Calculated properties

compound; space group; system; functional; remark; electron effective mass [electron masses]
MgZnSe2; R3m, No. 160; (10-10)-plane biaxial strain: +1.6%; DFT-r2SCAN; -; 0.16
Ti5Pt4NiGe5; R3m; at 6 GPa; DFT-r2SCAN; -; 2.32
W2MoSe4Te2; P3m1; +1.5% biaxial strain in the (0001) plane, other dimensions held; TASK; -; 0.42
Sc2VAsO8; I-4, No. 82; uniaxial strain ε = +1% along [001]; DFT-HSE06; -; 3.17
C6H8Cl6Cu2N4; P-1, No. 2; (001)-plane biaxial strain: -1.6%; r²SCAN+D3(BJ); "not the ground state; doubtful"; 2.89
CsMg4SbAs2; P4/mmm; -; DFT-r2SCAN; doubtful; 0.24
CaMoO4; I41/a, No. 88; under an applied pressure of 16 GPa; DFT-PBEsol; -; 3.52
LaInS2; R-3m; -; DFT-PBEsol; -; 1.01